DFT results

ScRh₂In (space group P4/mmm, #123), spin-orbit: if heavy
functional: r2SCAN meta-GGA
r2SCAN electron-phonon resistivity at 300 K in the lowest-resistivity direction, including any SOC correction: 7.91 uOhm cm
ratio of worst-direction to best-direction resistivity in r2SCAN, after any SOC correction: 1.65
phonon-limited resistivity at 77 K from the Ziman formula (r2SCAN, including any spin-orbit correction): 1.74 uOhm cm
r2SCAN phonon-limited temperature coefficient of resistivity α at 300 K with any correction for spin-orbit coupling: 0.360 % per K
electron Drude lifetime τD at T = 300 K from r2SCAN, with spin–orbit correction if any: 72.5 fs
Drude plasma frequency calculated with r2SCAN: 2.51 eV

Sc₃ON (space group Fddd, #70), spin-orbit: if heavy
functional: r2SCAN meta-GGA
r2SCAN electron-phonon resistivity at 300 K in the lowest-resistivity direction, including any SOC correction: 31.65 uOhm cm
ratio of worst-direction to best-direction resistivity in r2SCAN, after any SOC correction: 2.02
phonon-limited resistivity at 77 K from the Ziman formula (r2SCAN, including any spin-orbit correction): 2.35 uOhm cm
r2SCAN phonon-limited temperature coefficient of resistivity α at 300 K with any correction for spin-orbit coupling: 0.452 % per K
electron Drude lifetime τD at T = 300 K from r2SCAN, with spin–orbit correction if any: 17.3 fs
Drude plasma frequency from r2SCAN, SOC-corrected where applicable: 2.59 eV

Ca3MgPd2Ag (space group Cmcm), spin-orbit: if heavy
functional: r2SCAN meta-GGA
r2SCAN electron-phonon resistivity at 300 K in the lowest-resistivity direction, including any SOC correction: 11.82 uOhm cm
ratio of worst-direction to best-direction resistivity in r2SCAN, after any SOC correction: 1.73
phonon-limited resistivity at 77 K from the Ziman formula (r2SCAN, including any spin-orbit correction): 2.91 uOhm cm
r2SCAN phonon-limited temperature coefficient of resistivity α at 300 K with any correction for spin-orbit coupling: 0.352 % per K
τ_Drude(300 K): 19.9 fs
Drude plasma frequency calculated with r2SCAN: 3.99 eV

Zr₄C₃O (space group Pm-3m, #221), spin-orbit: if heavy
functional: r2SCAN meta-GGA
r2SCAN electron-phonon resistivity at 300 K in the lowest-resistivity direction, including any SOC correction: 20.36 uOhm cm
ratio of worst-direction to best-direction resistivity in r2SCAN, after any SOC correction: 1.00
phonon-limited resistivity at 77 K from the Ziman formula (r2SCAN, including any spin-orbit correction): 1.66 uOhm cm
relative temperature coefficient of the electron-phonon resistivity, d(ln ρ)/dT, at 300 K: 0.456 % per K
electron Drude lifetime τD at T = 300 K from r2SCAN, with spin–orbit correction if any: 8.9 fs
Drude plasma frequency from r2SCAN, SOC-corrected where applicable: 5.20 eV

Sc₄GaS₃ (space group I4/mmm, #139)
functional: r2SCAN meta-GGA
r2SCAN electron-phonon resistivity at 300 K in the lowest-resistivity direction, including any SOC correction: 23.10 uOhm cm

Sc₃B₃N (space group Cmcm, #63), spin-orbit: if heavy
functional: r2SCAN meta-GGA
r2SCAN electron-phonon resistivity at 300 K in the lowest-resistivity direction, including any SOC correction: 14.57 uOhm cm
ratio of worst-direction to best-direction resistivity in r2SCAN, after any SOC correction: 15.55
phonon-limited resistivity at 77 K from the Ziman formula (r2SCAN, including any spin-orbit correction): 0.95 uOhm cm
r2SCAN phonon-limited temperature coefficient of resistivity α at 300 K with any correction for spin-orbit coupling: 0.515 % per K
electron Drude lifetime τD at T = 300 K from r2SCAN, with spin–orbit correction if any: 17.2 fs
Drude plasma frequency from r2SCAN, SOC-corrected where applicable: 3.43 eV

YCoAl₅ (space group P4/mmm, #123), spin-orbit: if heavy
functional: r2SCAN meta-GGA
r2SCAN electron-phonon resistivity at 300 K in the lowest-resistivity direction, including any SOC correction: 7.66 uOhm cm
ratio of worst-direction to best-direction resistivity in r2SCAN, after any SOC correction: 3.29
phonon-limited resistivity at 77 K from the Ziman formula (r2SCAN, including any spin-orbit correction): 0.96 uOhm cm
r2SCAN phonon-limited temperature coefficient of resistivity α at 300 K with any correction for spin-orbit coupling: 0.396 % per K
electron Drude lifetime τD at T = 300 K from r2SCAN, with spin–orbit correction if any: 24.5 fs
Drude plasma frequency from r2SCAN, SOC-corrected where applicable: 4.47 eV

Ru4AlGe3 (space group P4/mmm)
functional: r2SCAN meta-GGA
r2SCAN electron-phonon resistivity at 300 K in the lowest-resistivity direction, including any SOC correction: 7.30 uOhm cm

MgV₂B₆ (space group P6/mmm, #191), spin-orbit: if heavy
functional: r2SCAN meta-GGA
r2SCAN electron-phonon resistivity at 300 K in the lowest-resistivity direction, including any SOC correction: 15.45 uOhm cm
ratio of worst-direction to best-direction resistivity in r2SCAN, after any SOC correction: 2.71
phonon-limited electrical resistivity at 77 K from the Ziman formula: 0.79 uOhm cm
r2SCAN phonon-limited temperature coefficient of resistivity α at 300 K with any correction for spin-orbit coupling: 0.509 % per K
electron Drude lifetime τD at T = 300 K from r2SCAN, with spin–orbit correction if any: 13.0 fs
Drude plasma frequency from r2SCAN, SOC-corrected where applicable: 4.38 eV

Rh2PdSi (space group Pnma), spin-orbit: if heavy
functional: r2SCAN meta-GGA
r2SCAN electron-phonon resistivity at 300 K in the lowest-resistivity direction, including any SOC correction: 26.28 uOhm cm
ratio of worst-direction to best-direction resistivity in r2SCAN, after any SOC correction: 1.25
phonon-limited resistivity at 77 K from the Ziman formula (r2SCAN, including any spin-orbit correction): 4.46 uOhm cm
r2SCAN phonon-limited temperature coefficient of resistivity α at 300 K with any correction for spin-orbit coupling: 0.365 % per K
electron Drude lifetime τD at T = 300 K from r2SCAN, with spin–orbit correction if any: 14.6 fs
Drude plasma frequency from r2SCAN, SOC-corrected where applicable: 3.43 eV

CaMg₂ (space group Fd-3m, #227)
functional: r2SCAN meta-GGA
r2SCAN electron-phonon resistivity at 300 K in the lowest-resistivity direction, including any SOC correction: 9.31 uOhm cm
ρph(300 K) × density: 16.2 μΩ cm g/cm³

Co₄Be₁₇Al₃ (space group P-4m2, #115)
functional: r2SCAN meta-GGA
r2SCAN electron-phonon resistivity at 300 K in the lowest-resistivity direction, including any SOC correction: 25.16 uOhm cm